r²SCAN predicts that ordered Ge1.5Si1.5N4 in No. 44 (+1.5% biaxial strain in the (100) plane) has an electron band mass of 0.37 mₑ. rev-vdW-DF2 gives O4Ru in No. 15 (-1.6% uniaxial strain along [001]) an electron band mass of 2.38 mₑ. PBE gives BaCaYBiO6 in F-43m an electron band mass of 0.39 mₑ. revPBE+D3(BJ) predicts that Sr3ZnHF7 in Amm2 (remark: doubtful) has an electron band mass of 1.28 mₑ. LDA (VWN) predicts that GaN3Y2 in No. 139 has an electron band mass of 0.23 mₑ. optB86b-vdW predicts that Pb3Ti2SnO9 in Cm (remark: doubtful) has an electron band mass of 1.43 mₑ. PBE gives a two-dimensional structure of ordered Hf0.5Zr0.5Se0.75S1.25 an electron band mass of 0.41 mₑ. PBEsol+D3 gives ordered In0.25Al0.75P0.5As0.5 in No. 25 (-1.6% uniaxial strain along [100]) an electron band mass of 0.32 mₑ.